ωB97X-D3(BJ) predicts that the post-reaction complex for the gas-phase silyl transfer RuF5 + Si2Cl6 → Ru(SiCl3)F4 + SiCl3F (quartet) has a Ru–F distance (bond broken in the reaction) of 3.69 Å, a Mayer bond index of the Ru-F bond that the reaction cleaves of 0.00, a Si···Si separation for the bond broken by the reaction of 4.83 Å, a Mayer BO for the Si-Si bond that undergoes cleavage of 0.00, a d(Ru–Si) for the bond formed by the reaction of 2.44 Å and a Ru–Si Mayer BO (bond made in the reaction) of 0.80.
ωB97X-D3(BJ) gives the protonolysis reaction RuF5(g) + CH3CH2OH(g) → Ru(CH3CH2O)F4(g) + HF(g) a d(Ru-F) for the reacting bond of reactant 1 of 1.83 Å, a first-reactant Mayer bond order for the Ru–F bond that undergoes reaction of 0.89, an atomic charge of Ru in the first reactant from Hirshfeld population analysis of 1.02 e, a length of the reacting H–O bond in the second reactant of 0.96 Å and a Mayer bond order of the reacting H-O bond in the second reactant of 0.98.
ωB97X-D3(BJ) predicts that the gas-phase RuF5 + SiH(CH3)3 ligand-exchange product complex before dissociation into RuHF4 and SiF(CH3)3 (quartet) has a Ru–F distance (bond broken in the reaction) of 3.17 Å, a Mayer bond index of the Ru-F bond that the reaction cleaves of 0.02, a Si–H distance (bond broken in the reaction) of 2.84 Å, a Mayer bond index of the Si-H bond that the reaction cleaves of 0.00, a d(Ru–H) for the bond formed by the reaction of 1.58 Å and a Ru–H Mayer BO (bond made in the reaction) of 0.79.
ωB97X-D3(BJ) gives the insertion reaction RuF5 + SiF2 → Ru(SiF3)F4 in the gas phase a d(Ru-F) for the reacting bond of reactant 1 of 1.83 Å, a first-reactant Mayer bond order for the Ru–F bond that undergoes reaction of 0.89 and an atomic charge of Ru in the first reactant from Hirshfeld population analysis of 1.02 e.